DFT results

SrAg2SiS4 (I222), (001) surface by r²SCAN+rVV10 => γ_surf 0.56 J/m^2
Cu2HgSnSe2S2 (C2) by the study of doping limits (r²SCAN+rVV10, against HSE06's band edges) => E_C − E_F at the n-type doping limit 0.05 eV, p-type doping limit relative to the valence band maximum -0.01 eV
Ba2ZnO3 (C2/c, No. 15), hydrogen interstitial by the study of a defect (r²SCAN, against HSE06's band edges) => defect formation energy E_f (E_F at midgap, most favorable chemical potentials) 0.84 eV
BaLaCuTe3 (Pnma), (001) surface by r2SCAN meta-GGA => γ_surf 0.42 J/m^2
Sr4CoO6 (R-3c, No. 167) by r²SCAN (on a learned potential's structures, which DFT didn't relax again where its forces were small, with any size correction from that potential's own relaxations) (remark: here with no correction for the supercell's size) => diffusion barrier of oxygen vacancies along the easiest route 0.79 eV
Ca2ZrO4 (Pbam, No. 55) by r²SCAN+U, scaled to measurement => Mn²⁺ emission energy (r2SCAN+U) 1.63 eV
AuSeO3 (P-1, No. 2) by the study of doping limits (r²SCAN+rVV10, against HSE06's band edges) => E_C − E_F at the n-type doping limit 0.63 eV
Al15Ge16WO48 (P312) by r2SCAN meta-GGA => atomic volume 11.8 Å3/atom